Computed values

- bcc Fe (Im-3m), +2% biaxial strain in the (001) plane: PET-OMat-S (machine-learned potential) strain-induced change in total energy 6.276 meV atom⁻¹, average in-plane stress (tensile positive) 4.308 GPa
- LiNa2CuSe2 (P-6m2, no. 187), +1% equibiaxial strain in (0001): PBEsol strain-induced change in total energy 1.395 meV atom⁻¹, average in-plane stress (tensile positive) 1.161 GPa
- TaNb5N6 (P-62m, no. 189), +1.6% equibiaxial strain in (0001): CHGNet 0.3.0 (machine-learned potential) strain-induced change in total energy 2.498 meV atom⁻¹, average in-plane stress (tensile positive) 2.363 GPa
- Bi2Te2Se, ultrathin sheet, strained +1% along both in-plane axes: PET-OMat-S (machine-learned potential) strain-induced change in total energy 1.242 meV atom⁻¹, average in-plane stress (tensile positive) 0.592 N/m
- B2PN, ultrathin sheet, strained -1.5% along both in-plane axes: AM05 strain-induced change in total energy 12.92 meV atom⁻¹, average in-plane stress (tensile positive) -3.934 N/m
- NiAs-type MoN (P63/mmc), +1% biaxial strain in the (0001) plane: SevenNet-l3i5 (machine-learned potential) strain-induced change in total energy 3.203 meV atom⁻¹, average in-plane stress (tensile positive) 4.924 GPa
- Al2NP (R3m, no. 160), uniaxial strain ε = +1% along [1-100]: PET-OMAD-S (machine-learned potential) strain-induced change in total energy 0.723 meV atom⁻¹, axial stress under uniaxial loading (tensile positive) 1.453 GPa
- In5Al2P2As5 (R3m, no. 160), uniaxially strained by +2% along [0001], zero transverse strain: PBEsol strain-induced change in total energy 3.754 meV atom⁻¹, axial stress under uniaxial loading (tensile positive) 2.308 GPa
- In3Ga5Te3Se5 (P3m1, no. 156), +1.5% equibiaxial strain in (0001): PBE+D3(BJ) strain-induced change in total energy 2.539 meV atom⁻¹, average in-plane stress (tensile positive) 1.060 GPa
- RbPb2I5 (I4/mcm), +0.75% biaxial strain in the (110) plane: PBEsol strain-induced change in total energy 0.430 meV atom⁻¹, average in-plane stress (tensile positive) 0.249 GPa
- MoFeCo2P2 (P-62m, no. 189), uniaxially strained by +3% along [0001], zero transverse strain: SevenNet-0 (machine-learned potential) strain-induced change in total energy 6.760 meV atom⁻¹, axial stress under uniaxial loading (tensile positive) 6.137 GPa
- Sn2GeSe6 (P-31m, no. 162), +1.2% equibiaxial strain in (0001): r2SCAN+D3(BJ) strain-induced change in total energy 3.058 meV atom⁻¹, average in-plane stress (tensile positive) 1.627 GPa
- Pb3S2Se (Immm), -1.5% uniaxial strain along [100]: PET-MAD-S 1.6 (machine-learned potential) strain-induced change in total energy 0.985 meV atom⁻¹, axial stress under uniaxial loading (tensile positive) -0.752 GPa
- SnSi3O8 (C2, no. 5), uniaxial strain ε = -1.5% along [010]: PBEsol strain-induced change in total energy 0.612 meV atom⁻¹, axial stress under uniaxial loading (tensile positive) -0.431 GPa
- TiVCl6 (P-31m), +1.6% uniaxial strain along [0001], other dimensions held: PBE+D3(BJ) (remark: doubtful) strain-induced change in total energy 1.269 meV atom⁻¹
- Cs2ZnS2 (Ibam), +4.5% biaxial strain in the (001) plane: PBE strain-induced change in total energy 12.97 meV atom⁻¹, average in-plane stress (tensile positive) 1.165 GPa